DFT results

Calculations on Sr5Mn2N6 (space group C2/c) with r²SCAN yield a distance to the next valence band of its spin of 0.00 eV.
With r²SCAN+U, we obtain for PbBi2Fe2TiO9 (space group Cmm2) a distance to the next valence band of its spin of 0.29 eV.